Calculated properties

r2SCAN meta-GGA run on monoclinic Ti2Nb2C3 in C2/m finished: r2SCAN λ⟨ω²⟩ with spin-orbit correction where applied = 671 meV², α²F-weighted log-average phonon energy from r2SCAN, including any correction for SOC = 32.9 meV, superconducting thermodynamic critical field Bc at T = 0 K = 0 mT
r2SCAN meta-GGA run on orthorhombic ZrGe2 in Cmcm finished: r2SCAN λ⟨ω²⟩ with spin-orbit correction where applied = 135 meV², α²F-weighted log-average phonon energy from r2SCAN, including any correction for SOC = 19.5 meV
r2SCAN meta-GGA run on tetragonal Dy2MgSi2 in P4/mbm finished: r2SCAN λ⟨ω²⟩ with spin-orbit correction where applied = 136 meV², electron-phonon-coupling-weighted log-average phonon energy = 19.7 meV
r2SCAN meta-GGA run on orthorhombic NdRhCu in Imma finished: r2SCAN λ⟨ω²⟩ with spin-orbit correction where applied = 39 meV², α²F-weighted log-average phonon energy from r2SCAN, including any correction for SOC = 9.7 meV